polar orthorhombic (Pca21) ZrO2 with Mg on 3.12% of the cation sites and Nb on 6.25% of the cation sites, stress-free, one quasi-random Zr29Nb2MgO64 cell, uniform polarization reversal through the tetragonal structure by HSE06 on r2SCAN+rVV10 geometries => calculated E_gap (at the transition state) 4.86 eV
amorphous In-Ga-Zn-O (In:Ga:Zn = 2:3:1), O atom (bonded to 2 In and 1 Ga at 1.88 to 2.14 Å), non-defective cell, melt-quench realization 4 by r²SCAN (remark: such values missed their lab check; a learned potential made the glass) => ¹⁷O quadrupole coupling C_Q (eQV_zz/h) 6.24 MHz, EFG asymmetry parameter η 0.34
hydroxylated m-HfO2(-111) surface with 2.3 nm⁻² terminal and 2.3 nm⁻² bridging OH, reaction O-ZrCl3* + H2O → O-ZrCl2(OH)* + HCl (co-reactant's ligand exchange; following O-H* + ZrCl4 → O-ZrCl3* + HCl; the grafted Zr is bonded to two O and one OH of the surface), periodic cell with a 1.31 nm² cross section by transition-state theory on r2SCAN+rVV10 (remark: this method missed its lab check on barriers; a higher saddle may lie on the way; the barrier may be largely the molecule's release from another site; the products lie above the transition state) => log10 of the barrier-crossing rate in s⁻¹ per vacant site from the gas phase at 400 °C and 1 Torr 1.6, common logarithm of the rate coefficient in s⁻¹ for reaction from the adsorbed state at T = 100 °C -7.6, common logarithm of the rate coefficient in s⁻¹ for reaction from the adsorbed state at T = 200 °C -3.1, common logarithm of the rate coefficient in s⁻¹ for reaction from the adsorbed state at T = 300 °C -0.1, common logarithm of the rate coefficient in s⁻¹ for reaction from the adsorbed state at T = 400 °C 2.0
glassy Y2Si2O7, one He atom, at one cell's bottleneck, in a ring of 3 Y and 3 O atoms, centred 1.88 Å from the nearest atom of the undisturbed glass, closest contact He to O 2.09 Å by transition-state theory on r2SCAN+rVV10 (remark: not checked against measurements; a learned potential made the glass; bonds of the glass change; uncertain by an order of magnitude or more; a real film may be far more permeable) => common logarithm of that cell's permeation coefficient in mol/(m s Pa) for a dilute gas at 25 °C -34.9, common logarithm of that cell's permeation coefficient in mol/(m s Pa) for a dilute gas at 200 °C -27.0, common logarithm of that cell's permeation coefficient in mol/(m s Pa) for a dilute gas at 400 °C -23.0, common logarithm of that cell's permeation coefficient in mol/(m s Pa) for a dilute gas at 900 °C -19.0
Ni hopping along the Rh/TiN coincidence interface (Rh(111) ∥ TiN(111), Ti-terminated), 16:13 coincidence cell, rotation angle 13.9°, TiN strained by -0.4% and -0.4% by RPBE (remark: the same calculation in r2SCAN missed its lab check; an idealized interface; metastable, as the host can rebuild around the defect) => ΔE_seg (reference: most stable solute site in bulk Rh, negative = segregation favored) -0.14 eV
H2* → 2 H* on the (110) facet of Mo3Si, Si-terminated and precovered with 8.9 Si per nm², simulation cell of 1.35 nm² in the surface plane by rev-vdW-DF2 (remark: this method missed its lab check on clean surfaces' barriers; DFT didn't follow the whole path; it binds differently on the clean surface) => difference in gas-referenced transition-state energy between the covered and clean surfaces (covered − clean) 0.48 eV
GaN(10-10) surface without adsorbates, neutral Sb atom on N's site, 1.32 nm² slab cell by ωB97M-V//r2SCAN+rVV10 (remark: r2SCAN+rVV10 missed its lab check) => E_seg(6→surface), negative = favourable -5.47 eV, E(layer 4) − E(layer 6) -0.16 eV
homogeneous gas reaction in which TaH3Br2 and SiH4 swap ligands to yield TaH4Br and SiH3Br by transition-state theory with Eckart tunneling on PW6B95-D3(BJ)//ωB97X-D3(BJ) (remark: not checked against measurements) => log₁₀ of the second-order rate constant (cm³ molecule⁻¹ s⁻¹) in the infinite-pressure limit at 100 °C -26.0, log₁₀ of the second-order rate constant (cm³ molecule⁻¹ s⁻¹) in the infinite-pressure limit at 200 °C -22.2, log₁₀ of the second-order rate constant (cm³ molecule⁻¹ s⁻¹) in the infinite-pressure limit at 300 °C -20.0, log₁₀ of the second-order rate constant (cm³ molecule⁻¹ s⁻¹) in the infinite-pressure limit at 400 °C -19.0
amorphous In-Ga-Zn-O (In:Ga:Zn = 10:1:1), H atom (of a hydroxyl; nearest O at 0.986 and 1.72 Å; its O has In at 2.17 Å (which has 6 O), In at 2.27 Å (5 O), Zn at 2.34 Å (5 O)) at interstitial H (charge -1; as a hydroxyl; nearest metals Ga at 2.4 Å, In at 2.6 Å, In at 2.7 Å, In at 2.7 Å and In at 3.2 Å) by LAK on r2SCAN geometries (remark: such values missed their lab check, which had only other elements; a learned potential made the glass; metals trap two of the electrons, and in HSE06 such forms are almost never as stable as charge +1; includes a lasting rearrangement of the glass) => ²H C_Q 0.220 MHz, EFG asymmetry parameter η 0.02
intermediate of the aqueous Si(CH3)(OH)2-NHSiH3 + H2F3⁻ reaction (Si–N cleavage, SiCN cluster model), 3 further explicit waters, etchant at 1 mol/L, associative path; at this point: adduct by B3LYP-D4/C-PCM => Si(central)–N(leaving) bond length 2.091 angstrom, d(Si–F) of the new bond 1.713 angstrom, angle of the new bond relative to the bond to the leaving group 173 °
amorphous InZnO_x (In/Zn = 1/3), In atom (bonded to 6 O; 3.90 Å from the defect) at an O vacancy (charge +2; the missing O was bonded to 1 In and 4 Zn; nearest metals Zn at 2.0 Å, Zn at 2.1 Å, Zn at 2.3 Å, In at 2.4 Å and Zn at 3.0 Å) by HSE06 on r2SCAN geometries (remark: such values missed their lab check, which had only other elements; a learned potential made the glass; includes a lasting rearrangement of the glass) => ¹¹⁵In nuclear quadrupole coupling constant (C_Q) -146 MHz
ordered Hf0.5Zr0.5O2 in Pc, No. 7, complex of a Zr monovacancy and a W-for-Hf substitution, polar orthorhombic phase, Hf and Zr in alternate (001) planes, charge -3, spin 1/2, about C1 symmetry, nucleus: Hf with 7 O at 1.98 to 2.36 Å, 3.74 Å from the atom with the most spin by DD-PBE0 on HSE06 geometries (remark: hardly checked against measurements for such a metal; the isotropic part lacks core polarization) => A_iso(¹⁷⁷Hf) 3.57 MHz, ¹⁷⁷Hf anisotropic hyperfine parameter b (A∥ = a + 2b) 0.48 MHz
OCH3-terminated α-cristobalite SiO2(101) at 4.9 OCH3 nm⁻², etch step (*O)3Si(OCH3) + HF(g) + NH3(g) → (*O)2SiF(OCH3) + *OH + NH3(g) (HF breaking the Si-O back bond, with NH3 as the proton's relay), periodic slab with a lateral area of 1.63 nm² by r2SCAN+rVV10 => zero-point energy correction to the barrier relative to the adsorbed reactant 0.01 eV, transition-state ZPVE relative to that of the separated reactants 0.17 eV, zero-point vibrational energy (ZPVE) correction to the coadsorption energy of the two unreacted molecules 0.16 eV, vibrational zero-point energy of the separated products relative to that of the separated reactants 0.09 eV
reaction Rh(C2H4)2(acac)* + H* → Rh(C2H4)2* + Hacac* on Rh(111) precovered with 10.2 H per nm², 1.57 nm² cell, Hacac: acetylacetone (enol), acac: acetylacetonate by harmonic transition-state theory on r2SCAN+rVV10//rev-vdW-DF2 (remark: the same calculation in rev-vdW-DF2 missed its lab check on clean surfaces' barriers; only an estimate, as no saddle converged; the slab's lower magnetic state isn't used; may be too fast, as any rise to the separated fragments isn't counted) => log10 of the forward rate coefficient in s⁻¹ per surface site at 200 °C, for unit coverages of the reactants 0.9, log10 of the forward rate coefficient in s⁻¹ per surface site at 300 °C, for unit coverages of the reactants 3.5, log10 of the forward rate coefficient in s⁻¹ per surface site at 400 °C, for unit coverages of the reactants 5.3
reaction Co(EtCp)2* → Co(cyclo[C(CHCH3)CHCHCHCH])(EtCp)* + H* on Si-terminated CoSi2(111) precovered with 4.0 CH3 per nm², simulation cell of 1.49 nm² in the surface plane by harmonic transition-state theory on RPBE//rev-vdW-DF2 (remark: any barrier to entering the layer is left out; may be too fast, as any rise to the separated fragments isn't counted) => log10 of the probability of reaction per impinging gas molecule at 300 °C, provided the layer does not block it -18.5
In on Al's site near the interface of Al2O3 on As-terminated In0.5Ga0.5As(001), 5.1 Å into the amorphous Al2O3 from interface 1, the upper As-terminated (001) face of In0.5Ga0.5As against Al2O3, at a site bonded to 5 O, Fermi level at the VBM of In0.5Ga0.5As, against tetragonal In and fcc Al by HISS (remark: one site in one model; includes a wider rearrangement of the stack; not converged with the cell's size; a hybrid's energy for a metal is a doubtful reference; not checked against measurements) => ΔE_f, charge state -2 6.35 eV